r2SCAN+rVV10 run on rhombohedral silver orthoperiodate (R-3c) finished: cohesive energy = 3.17 eV/atom
r2SCAN+rVV10 run on orthorhombic cesium lead bromide (Pnma) finished: cohesive energy = 3.14 eV/atom
r²SCAN run on fcc copper finished: cohesive energy = 3.89 eV/atom; vs expt.: cohesive energy 340 kJ/mol, or 3.52 eV per atom (heat of atomisation)
AFQMC run on rhombohedral scandium chloride (R-3), structure relaxed with r2SCAN+rVV10 finished: cohesive energy = 4.44 eV/atom; vs expt.: cohesive energy 4.45 eV per atom (heats of formation)